Simulation summary

At the r2SCAN+rVV10 with HSE06 band edges level, Fm-3m PbS(100) on R-3m RbDyO2(0001) (remark: 4f levels left out) shows a valence offset (film less substrate) of -0.384 eV and a conduction offset (film less substrate) of -4.98 eV.
According to r2SCAN+rVV10 with HSE06 band edges, the P4$_{2}$/mnm MgF$_{2}$(101)/Cmce KO(111) interface has a valence offset (film less substrate) of -7.41 eV and a conduction offset (film less substrate) of -2.01 eV.
According to r2SCAN+rVV10 with HSE06 band edges, Pnma CaSnO3(001) on Pnma YFeO3(001) has a valence offset (film less substrate) of -1.25 eV and a conduction offset (film less substrate) of -0.675 eV.
At the r2SCAN+rVV10 with HSE06 band edges level, Ama2 Sr2SnS4(010) on Fd-3m ZnAl2S4(110) shows a valence offset (film less substrate) of 0.137 eV and a conduction offset (film less substrate) of 0.311 eV.
According to r2SCAN+rVV10 with HSE06 band edges, the Pm$\bar{3}$m BaZrO$_{3}$(100)/R$\bar{3}$m CuCrO$_{2}$(1$\bar{1}$02) interface has a valence offset (film less substrate) of -1.83 eV and a conduction offset (film less substrate) of -0.411 eV.
According to r2SCAN+rVV10 with HSE06 band edges, the Pnma LaGaO$_{3}$(001)/R$\bar{3}$c LaAlO$_{3}$(10$\bar{1}$4) interface has a valence offset (film less substrate) of -0.0426 eV and a conduction offset (film less substrate) of 0.218 eV.
According to r2SCAN+rVV10 with HSE06 band edges, the P4/nmm BiOCl(001)/P4/nmm BiOF(001) interface has a valence offset (film less substrate) of -0.755 eV and a conduction offset (film less substrate) of -1.59 eV.
According to r2SCAN+rVV10 with HSE06 band edges, the Fm$\bar{3}$m PbF$_{2}$(111)/C2/m As$_{2}$Te$_{3}$(001) interface has a valence offset (film less substrate) of -2.57 eV and a conduction offset (film less substrate) of 2.20 eV.
At the r2SCAN+rVV10 with HSE06 band edges level, the P4$_{2}$/mnm TiO$_{2}$(100)/P2$_{1}$3 FeSi(100) interface shows a valence offset (film less substrate) of -2.37 eV and a conduction offset (film less substrate) of -0.454 eV.
Experimentally, the interface of ZnSe with CdTe has a valence band offset of 0.2 eV (in size, (100) face, ZnSe on CdTe(100), photoemission) and a conduction band offset of 0.96 eV (in size, (100) face, ZnSe on CdTe(100), photoemission). According to r2SCAN+rVV10 with HSE06 band edges, the F$\bar{4}$3m CdTe(110)/F$\bar{4}$3m ZnSe(110) interface has a valence offset (film less substrate) of 0.489 eV and a conduction offset (film less substrate) of -0.561 eV.
At the r2SCAN+rVV10 with HSE06 band edges level, the Fm$\bar{3}$m CaF$_{2}$(111)/F$\bar{4}$3m BeS(110) interface shows a valence offset (film less substrate) of -3.93 eV and a conduction offset (film less substrate) of 1.49 eV.
According to r2SCAN+rVV10 with HSE06 band edges, the Fm$\bar{3}$m Ar(100)/I4/mmm RbAgO(110) interface has a valence offset (film less substrate) of -6.94 eV and a conduction offset (film less substrate) of 0.592 eV.